{"formula": "amorphous indium gallium zinc oxide with an atomic ratio of In:Ga:Zn = 2:3:1", "case": "O atom (neighbours Ga at 1.84 Å (which has 4 O), Ga at 2.06 Å (5 O), In at 2.08 Å (4 O)), non-defective cell, melt-quench realization 7", "xc": "HSE06 ΔSCF on r2SCAN geometries", "remark": "not checked against measurements; a learned potential made the glass", "O 1s BE shift vs. mean O BE of the defect-free film [eV]": -0.08}
{"formula": "all-amorphous HfO2-on-SiO2 stack", "case": "O atom (bonded to 2 Si at 1.65 to 1.72 Å and 1 Hf at 2.40 Å; 3.5 Å from the defect's centre; 1.5 Å into the amorphous SiO2 from the interface) at interstitial H (charge +1; 0.9 Å into the amorphous SiO2 from the interface) in a stack", "xc": "HSE06 ΔSCF", "remark": "atoms' shifts narrowly missed their lab check; one small model of the interface; includes this model's interface dipole", "ΔBE(O 1s) vs. the interior mean of defect-free amorphous HfO2 [eV]": 2.81}
{"formula": "amorphous ZrO2 on amorphous Al2O3", "case": "O atom (bonded to 3 Al at 1.76 to 1.90 Å; 2.8 Å from the defect's centre; 2.7 Å into the amorphous Al2O3 from the interface) at an O vacancy (charge +2; 4.2 Å into the amorphous Al2O3 from the interface) in a stack", "xc": "PBEsol ΔSCF on HSE06 geometries", "remark": "atoms' shifts narrowly missed their lab check; one small model of the interface; includes a wider rearrangement of the stack", "ΔEB(O 1s) relative to the same atom in the defect-free system [eV]": 0.87, "initial-state O 1s binding energy shift relative to the same atom in the defect-free structure [eV]": 0.81, "ΔEB^final(O 1s), screening term only, vs. the same atom without the defect [eV]": 0.06}
{"formula": "clean (10-10)-oriented GaN surface", "case": "O atom (in O4Ru; bonded to Ru) of reacted RuO4 (split into O3Ru (on Ga and N) and O (on Ga)), surface concentration Γ = 1.01 nm⁻²", "xc": "r2SCAN ΔSCF on r2SCAN+rVV10 geometries", "remark": "not checked against measurements; other products may be lower; less sure, as electrons probably drifted into a level that the hole pulls down", "O 1s XPS chemical shift referenced to the O atom bonded to Ru in the free RuO4 molecule [eV]": -3.97, "final-state relaxation contribution to the O 1s chemical shift from oxygen bonded to ruthenium in the free RuO4 molecule [eV]": -2.95}
{"formula": "baddeleyite-type HfO2", "case": "defect pair of a tantalum dopant on a hafnium site and a scandium dopant on a hafnium site (TaHf–ScHf), charge 0, atom: O with 1 Ta at 1.93 Å, 1 Hf at 2.08 Å and 1 Sc at 2.23 Å, 1.9 Å from the defect", "xc": "r2SCAN ΔSCF", "remark": "such values missed their lab check", "O 1s binding energy shift with respect to the corresponding site in the pristine bulk [eV]": 0.16, "O 1s core-level binding energy shift relative to the average over O sites in the perfect crystal [eV]": -0.09, "initial-state O 1s binding-energy shift with respect to the corresponding site in the pristine crystal [eV]": 0.34, "final-state contribution to the O 1s core-level shift relative to the same site in the perfect crystal [eV]": -0.18}
{"formula": "non-crystalline Ga-Zn oxide of metal composition Ga:Zn = 5:1", "case": "O atom (of a hydroxyl; neighbours Ga at 1.83 Å (which has 4 O), Ga at 2.06 Å (5 O); H at 0.973 Å; 0.97 Å from the defect) at interstitial H (charge +1; as a hydroxyl; nearest metals Ga at 2.4 Å, Zn at 2.6 Å, Ga at 2.6 Å, Zn at 3.1 Å and Ga at 3.1 Å)", "xc": "r2SCAN ΔSCF", "remark": "a learned potential made the glass; includes a lasting rearrangement of the glass; without the cell's charged background, about 0.2 eV higher per unit of positive charge", "O 1s BE shift vs. mean O BE of the defect-free film [eV]": 1.44}
{"formula": "amorphous indium gallium zinc oxide with an atomic ratio of In:Ga:Zn = 3:2:1", "case": "O atom (of a hydroxyl; neighbours In at 2.14 Å (which has 5 O), In at 2.20 Å (6 O); H at 1.001 Å; 1.0 Å from the defect) at interstitial H (charge -1; as a hydroxyl; nearest metals Ga at 2.3 Å, In at 2.3 Å, In at 2.6 Å, In at 2.9 Å and Ga at 2.9 Å)", "xc": "HSE06 ΔSCF on r2SCAN geometries", "remark": "a learned potential made the glass; it may ionize in a larger cell; metals trap two of the electrons, and in HSE06 such forms are almost never as stable as charge +1; without the cell's charged background, about 0.2 eV higher per unit of positive charge", "O 1s BE shift vs. mean O BE of the defect-free film [eV]": 0.37}
{"formula": "wurtzite (B4) ZnO with a bare (10-10) surface", "case": "O atom (in CHO2; bonded to C, and to Zn of the surface; one of 2 alike) of reacted HCOOH (split into CHO2 (on Zn) and H (on O)), surface concentration Γ = 0.75 nm⁻²", "xc": "PBEsol ΔSCF on r2SCAN+rVV10 geometries", "remark": "not checked against measurements; other products may be lower", "O 1s XPS chemical shift referenced to the O atom bonded to C in the free HCOOH molecule [eV]": -1.59}
{"formula": "orthorhombic Hf0.5Zr0.5O2 thin film between (111)-oriented TiN electrodes, with 5.6 additional oxygen atoms per square nanometer", "case": "O atom (bonded to 3 Ti at 1.99 to 2.36 Å and 1 Hf at 2.10 Å; 2.2 Å from the defect's centre; 1.2 Å outside the electrode's outer plane that the polarization points towards) at interstitial F (2.4 Å into the orthorhombic Hf0.5Zr0.5O2 from the electrode's outer plane that the polarization points towards) in a stack", "xc": "PBEsol ΔSCF on r2SCAN geometries", "remark": "atoms' shifts narrowly missed their lab check; one small model of the interface; the oxide has a head-to-head domain wall", "ΔEB(O 1s) relative to the same atom in the defect-free system [eV]": -0.66, "initial-state O 1s binding energy shift relative to the same atom in the defect-free structure [eV]": -0.64, "ΔEB^final(O 1s), screening term only, vs. the same atom without the defect [eV]": -0.02}
{"formula": "hexagonal La2O3", "sg": "P-3m1", "case": "Al on La's site next to Ge on La's site, charge -1, atom: O with 1 Al at 1.83 Å, 1 Ge at 1.98 Å and 2 La at 2.57 Å, 1.8 Å from the defect", "xc": "r2SCAN ΔSCF", "remark": "such values missed their lab check", "O 1s binding energy shift with respect to the corresponding site in the pristine bulk [eV]": 0.69, "O 1s core-level binding energy shift relative to the average over O sites in the perfect crystal [eV]": 0.83, "initial-state O 1s binding-energy shift with respect to the corresponding site in the pristine crystal [eV]": 0.43, "final-state contribution to the O 1s core-level shift relative to the same site in the perfect crystal [eV]": 0.26}
{"formula": "Ga-terminated GaSb(001) capped with Al2O3", "case": "O atom (bonded to 1 Al at 1.81 Å and 2 Ga at 1.89 to 1.95 Å; 0.5 Å into the amorphous Al2O3 from the interface) in a stack", "xc": "r2SCAN ΔSCF on HSE06 geometries", "remark": "atoms' shifts narrowly missed their lab check; one small model of the interface", "ΔEB(O 1s) referenced to the average line position inside the a-Al2O3 layer [eV]": -0.87}
{"formula": "non-crystalline In-Ga oxide of metal composition In:Ga = 2:1", "case": "O atom (of a hydroxyl; neighbours Ga at 2.18 Å (which has 6 O), In at 2.22 Å (5 O), In at 2.45 Å (6 O); H at 0.967 Å; 0.97 Å from the defect) at an O vacancy holding two H (charge +2; as one H on metal and a hydroxyl; the missing O was bonded to 2 In and 1 Ga; nearest metals Ga at 1.9 Å, In at 2.2 Å, In at 2.2 Å, In at 3.4 Å and In at 3.7 Å)", "xc": "r2SCAN ΔSCF", "remark": "a learned potential made the glass; without the cell's charged background, about 0.2 eV higher per unit of positive charge", "O 1s BE shift vs. mean O BE of the defect-free film [eV]": 1.77}
{"formula": "a-Al2O3 on monolayer WSe2", "case": "O atom (bonded to 2 Al at 1.68 to 1.72 Å with an angle of 116°; 0.0 Å from the defect's centre; 1.5 Å into the amorphous Al2O3 from the interface) at an O dangling bond (backed by two Al) (charge -1; 1.5 Å into the amorphous Al2O3 from the interface) in a stack", "xc": "PBEsol ΔSCF on HSE06+D3(BJ) geometries", "remark": "atoms' shifts narrowly missed their lab check; one small model of the interface", "ΔEB(O 1s) relative to the same atom in the defect-free system [eV]": -3.73, "initial-state O 1s binding energy shift relative to the same atom in the defect-free structure [eV]": -3.24, "ΔEB^final(O 1s), screening term only, vs. the same atom without the defect [eV]": -0.49}
{"formula": "amorphous In-Ga oxide (In:Ga = 1:1)", "case": "O atom (of a hydroxyl; neighbours In at 2.12 Å (which has 6 O), In at 2.12 Å (5 O), In at 2.64 Å (6 O); H at 0.972 Å; 0.97 Å from the defect) at two interstitial H from a split H2 (charge 0; as one H on metal and a hydroxyl; the metals nearest to either H are In at 1.8 Å, Ga at 2.3 Å, In at 2.7 Å, In at 2.7 Å and In at 2.8 Å)", "xc": "HSE06 ΔSCF on r2SCAN geometries", "remark": "a learned potential made the glass", "O 1s BE shift vs. mean O BE of the defect-free film [eV]": 1.27}
{"formula": "SiO2/Si(001)", "case": "O atom (bonded to 2 Si at 1.58 to 1.68 Å with an angle of 159°; 2.6 Å from the defect's centre; 0.6 Å into the amorphous SiO2 from the interface) at a regular Si-Si bond with added F (charge +1; 0.2 Å into the amorphous SiO2 from the interface) in a stack", "xc": "PBEsol ΔSCF on HSE06 geometries", "remark": "atoms' shifts narrowly missed their lab check; one small model of the interface", "ΔEB(O 1s) relative to the same atom in the defect-free system [eV]": 1.27, "initial-state O 1s binding energy shift relative to the same atom in the defect-free structure [eV]": 0.93, "ΔEB^final(O 1s), screening term only, vs. the same atom without the defect [eV]": 0.34}
{"formula": "all-amorphous Al2O3-on-InGa3Zn2O8 stack", "case": "O atom (bonded to 1 H at 0.98 Å, 1 Ga at 1.91 Å and 1 Zn at 2.04 Å; bonded to the added H; 1.6 Å into the amorphous InGa3Zn2O8 from the interface) at Sn on Ga's site with added H (charge 0; 1.1 Å into the amorphous InGa3Zn2O8 from the interface) in a stack", "xc": "PBEsol ΔSCF on HSE06 geometries", "remark": "atoms' shifts narrowly missed their lab check; one small model of the interface", "ΔBE(O 1s) vs. the interior mean of defect-free amorphous InGa3Zn2O8 [eV]": 0.42, "initial-state (IS) core-level shift ΔEIS of O 1s, with the mean binding energy inside the defect-free amorphous InGa3Zn2O8 taken as zero [eV]": -0.25, "O 1s final-state shift, referenced to the mean peak position in the interior of the pristine amorphous InGa3Zn2O8 [eV]": 0.67}
{"formula": "non-crystalline In-Zn oxide of metal composition In:Zn = 1:3", "case": "hydroxyl's O at an O vacancy holding two H (charge +2)", "xc": "r2SCAN ΔSCF", "remark": "a learned potential made the glass; without the cell's charged background, about 0.2 eV higher per unit of positive charge", "average O 1s chemical shift from the mean oxygen binding energy in the defect-free film (7 sites) [eV]": 1.72, "XPS binding-energy shift of O 1s from the oxygen average in the defect-free film (lowest value among 7 sites) [eV]": 1.31, "highest O 1s core-level shift among 7 sites, relative to the mean O 1s binding energy of the defect-free film [eV]": 2.14}
{"formula": "amorphous SiO2 on amorphous InGaZnO4", "case": "O atom (bonded to 1 H at 0.99 Å, 1 Si at 1.69 Å and 1 Zn at 2.05 Å; bonded to the added H; 0.2 Å into the amorphous InGaZnO4 from the interface) at an O vacancy with added H and F (charge +2; 0.3 Å into the amorphous InGaZnO4 from the interface) in a stack", "xc": "r2SCAN ΔSCF on HSE06 geometries", "remark": "atoms' shifts narrowly missed their lab check; one small model of the interface; includes a wider rearrangement of the stack", "ΔBE(O 1s) vs. the interior mean of defect-free amorphous InGaZnO4 [eV]": 3.55}
{"formula": "all-amorphous HfO2-on-In3GaZn2O8 stack", "case": "O atom (bonded to 1 Zn at 1.99 Å and 3 In at 2.10 to 2.27 Å; 0.2 Å from the defect's centre; 4.1 Å into the amorphous In3GaZn2O8 from the interface) at an O vacancy (charge +2; 4.0 Å into the amorphous In3GaZn2O8 from the interface) in a stack", "xc": "r2SCAN ΔSCF on HSE06 geometries", "remark": "atoms' shifts narrowly missed their lab check; one small model of the interface; atoms move off their sites; the defect has rebonded away from its first site", "ΔEB(O 1s) relative to the same atom in the defect-free system [eV]": 1.53}
{"formula": "Mo(110)/a-Al2O3/Mo(110) (+6.2 O/nm²)", "case": "O atom (bonded to 2 Al at 1.70 to 1.72 Å with an angle of 142°; 3.1 Å from the defect's centre; 2.7 Å into the amorphous Al2O3 from the electrode's outer plane) at Si on Mo's site (0.3 Å into the electrode from the electrode's outer plane) in a stack", "xc": "r2SCAN ΔSCF", "remark": "atoms' shifts narrowly missed their lab check; one small model of the interface; the stack has a lower, rebuilt form; the shift's zero is unsure by a few tenths of an eV", "O 1s binding energy shift with respect to the average in defect-free amorphous Al2O3 at 3–5.5 Å from the metal [eV]": -1.70}
{"formula": "amorphous In-Ga oxide (In:Ga = 1:5)", "case": "O atom (neighbours Ga at 1.85 Å (which has 4 O), Ga at 1.89 Å (4 O), In at 2.13 Å (5 O); 2.38 Å from the defect) at an O vacancy (charge +2; the missing O was bonded to 1 In and 2 Ga; nearest metals Ga at 1.9 Å, In at 2.2 Å, Ga at 2.3 Å, Ga at 3.2 Å and Ga at 3.3 Å)", "xc": "HSE06 ΔSCF on r2SCAN geometries", "remark": "not checked against measurements; a learned potential made the glass; without the cell's charged background, about 0.2 eV higher per unit of positive charge", "O 1s BE shift vs. mean O BE of the defect-free film [eV]": 0.54}
{"formula": "amorphous In-Ga-Zn oxide (In:Ga:Zn = 1:1:2)", "case": "O atom (neighbours Ga at 1.84 Å (which has 3 O), In at 2.09 Å (5 O), Zn at 2.16 Å (4 O), In at 2.39 Å (7 O); 2.54 Å from the defect) at an O vacancy holding one H (charge -1; as H on metal; the missing O was bonded to 1 In, 1 Ga and 1 Zn; nearest metals Ga at 1.7 Å, In at 2.2 Å, Zn at 2.4 Å, Zn at 3.1 Å and Zn at 3.2 Å)", "xc": "LAK ΔSCF on r2SCAN geometries", "remark": "not checked against measurements; a learned potential made the glass; it may ionize in a larger cell; metals trap two of the electrons, and in HSE06 such forms are almost never as stable as charge +1; without the cell's charged background, about 0.2 eV higher per unit of positive charge", "O 1s BE shift vs. mean O BE of the defect-free film [eV]": -0.52}
{"formula": "HfO2/SiO2 on Si(001)", "case": "O atom (bonded to 3 Hf at 1.99 to 2.68 Å; 2.5 Å from the defect's centre; 3.3 Å into the amorphous HfO2 from the SiO2/HfO2 interface nearest the channel's upper face) at an O vacancy (charge 0; 1.6 Å into the amorphous HfO2 from the SiO2/HfO2 interface nearest the channel's upper face) in a stack", "xc": "r2SCAN ΔSCF on HSE06 geometries", "remark": "atoms' shifts narrowly missed their lab check; one small model of the interface; atoms move off their sites; the defect has rebonded away from its first site; without the defect, a final state kept from drawing electrons into an empty level", "ΔEB(O 1s) relative to the same atom in the defect-free system [eV]": -0.83}
{"formula": "monoclinic HfO2(010) between Mo(110) electrodes with 5.6 more O per nm²", "case": "added O atom (bonded to 3 Hf at 2.07 to 2.11 Å; 3.8 Å into the monoclinic HfO2(010) from the electrode's outer plane) at interstitial O (3.8 Å into the monoclinic HfO2(010) from the electrode's outer plane) in a stack", "xc": "PBEsol ΔSCF on r2SCAN geometries", "remark": "atoms' shifts narrowly missed their lab check; one small model of the interface; includes a wider rearrangement of the stack; atoms move off their sites; the shift's zero is unsure by a few tenths of an eV", "O 1s core-level shift relative to the mean binding energy 3 to 5.5 Å from the metal in defect-free monoclinic HfO2(010) [eV]": -0.26, "O 1s binding-energy shift excluding final-state screening, referenced to the average 3 to 5.5 Å from the metal in monoclinic HfO2(010) without the defect [eV]": -0.28, "final-state binding-energy shift ΔE_final of O 1s w.r.t. the site average in pristine m-HfO2(010) at a distance of 3 to 5.5 Å from the metal [eV]": 0.02}
{"formula": "non-crystalline In-Zn oxide of metal composition In:Zn = 1:2", "case": "O atom (neighbours Zn at 1.94 Å (which has 4 O), In at 2.10 Å (5 O), Zn at 2.15 Å (4 O), Zn at 2.18 Å (5 O), Zn at 2.26 Å (5 O)), non-defective cell, melt-quench realization 5", "xc": "HSE06 ΔSCF on r2SCAN geometries", "remark": "not checked against measurements; a learned potential made the glass", "O 1s BE shift vs. mean O BE of the defect-free film [eV]": 0.09}
{"formula": "bare Pt(111)", "case": "O atom (in OH; bonded to H, and to 2 Pt of the surface) of the adsorbed product of the step H2O → OH* + H* (H2O dissociates at a bond to H), coverage 0.94 per nm²", "xc": "RPBE ΔSCF on r2SCAN+rVV10 geometries", "remark": "not checked against measurements; the program warned about the relaxation's electronic state; the product may have lower forms", "O 1s BE shift from O with 2 bonded H neighbors in H2O vapor (WF of the adsorbate-free surface added) [eV]": -3.91}
{"formula": "a-HfO2 on monolayer WSe2", "case": "O atom (bonded to 1 H at 0.96 Å and 2 Hf at 2.13 to 2.14 Å; 3.3 Å from the defect's centre; 1.5 Å into the amorphous HfO2 from the interface) at interstitial H (charge +1; 1.7 Å into the amorphous HfO2 from the interface) in a stack", "xc": "PBEsol ΔSCF on HSE06+D3(BJ) geometries", "remark": "atoms' shifts narrowly missed their lab check; one small model of the interface; includes a wider rearrangement of the stack", "ΔEB(O 1s) relative to the same atom in the defect-free system [eV]": 0.30, "initial-state O 1s binding energy shift relative to the same atom in the defect-free structure [eV]": 0.33, "ΔEB^final(O 1s), screening term only, vs. the same atom without the defect [eV]": -0.03}
{"formula": "all-amorphous HfO2-on-Al2O3 stack", "case": "O atom (bonded to 1 Al at 1.75 Å and 2 Hf at 2.01 to 2.56 Å; 3.1 Å from the defect's centre; 1.3 Å into the amorphous Al2O3 from the interface) at an O vacancy (charge 0; 0.5 Å into the amorphous Al2O3 from the interface) in a stack", "xc": "r2SCAN ΔSCF on HSE06 geometries", "remark": "atoms' shifts narrowly missed their lab check; one small model of the interface", "ΔBE(O 1s) vs. the interior mean of defect-free amorphous Al2O3 [eV]": -0.75}
{"formula": "amorphous indium gallium zinc oxide with an atomic ratio of In:Ga:Zn = 3:1:1", "case": "O atom (neighbours Ga at 1.89 Å (which has 4 O), Zn at 2.03 Å (4 O), In at 2.23 Å (5 O), In at 2.39 Å (6 O)), non-defective cell, melt-quench realization 5", "xc": "r2SCAN ΔSCF", "remark": "not checked against measurements; a learned potential made the glass", "O 1s BE shift vs. mean O BE of the defect-free film [eV]": 0.11}
{"formula": "all-amorphous Hf0.5Zr0.5O2-on-SiO2 stack", "case": "O atom (bonded to 2 Hf at 2.04 to 2.21 Å and 1 Zr at 2.06 Å; 5.1 Å from the defect's centre; 2.8 Å into the amorphous Hf0.5Zr0.5O2 from the interface) at an O vacancy (charge -2; 5.6 Å into the amorphous Hf0.5Zr0.5O2 from the interface) in a stack", "xc": "HSE06 ΔSCF", "remark": "atoms' shifts narrowly missed their lab check; one small model of the interface; includes a wider rearrangement of the stack", "ΔBE(O 1s) vs. the interior mean of defect-free amorphous Hf0.5Zr0.5O2 [eV]": -0.44}
{"formula": "corundum (Al2O3)", "case": "defect pair of an oxygen vacancy and a calcium dopant on an aluminum site (VO–CaAl), charge -1, atom: O with 3 Al at 1.79 to 1.91 Å and 1 Ca at 2.10 Å, 2.1 Å from the defect", "xc": "r2SCAN ΔSCF", "remark": "such values missed their lab check", "O 1s core-level shift (CLS) referenced to the ideal bulk crystal [eV]": -1.13, "initial-state contribution to the O 1s core-level shift relative to the perfect crystal [eV]": -1.20, "final-state contribution to the O 1s core-level shift relative to the perfect crystal [eV]": 0.07}
{"formula": "HfO2/SiO2 on Si0.75Ge0.25(001) strained to Si", "case": "O atom (bonded to 2 Si at 1.61 to 1.64 Å with an angle of 141°; 4.1 Å from the defect's centre; 0.8 Å into the amorphous SiO2 from the Si0.75Ge0.25/SiO2 interface at the channel's lower face) at a Si dangling bond (backed by two Ge and one Si) with added Cl (charge 0; 0.1 Å into the Si0.75Ge0.25 from the Si0.75Ge0.25/SiO2 interface at the channel's lower face) in a stack", "xc": "HSE06 ΔSCF", "remark": "atoms' shifts narrowly missed their lab check; one small model of the interface; the alloy is an ordered stand-in", "ΔEB(O 1s) relative to the same atom in the defect-free system [eV]": 0.10}